Simulation summary

| compound | space group | method | result |
|---|---|---|---|
| CsPbErCl$_6$ | P312, #149 | r2SCAN+rVV10 | hole effective mass in the ab plane 7.2 m₀; effective mass of holes in the c direction 24 m₀ |
| K2CeMgS4 | P2/m | r2SCAN+rVV10 shifted to the HSE06 gap | calculated absorption edge offset above E$_g$ 0.36 eV; energy at which direct absorption first reaches 10 per micrometre 2.82 eV; α at 589 nm (direct transitions only) 0.00 per μm; ideal solar conversion efficiency of a 0.5 micron thick PV cell without phonon-assisted absorption 8.6 % |
| LaBi$_2$TaO$_7$ | Imma, #74 | r²SCAN | electron occupation of the 6p subshell per bismuth atom 1.2; mean energy of the filled bismuth 6p states measured from the valence band edge -4.27 eV; electron occupation of the 5d subshell per tantalum atom 2.3; mean energy of the filled tantalum 5d states measured from the valence band edge -4.61 eV; electron occupation of the 2p subshell per oxygen atom 4.9; mean energy of the filled oxygen 2p states measured from the valence band edge -3.08 eV |
| Ba$_2$IrS | P2$_1$/m, #11 | r2SCAN+rVV10 | ε′(633 nm) 8.7; imaginary relative permittivity (2nk) at 633 nm 7.7 |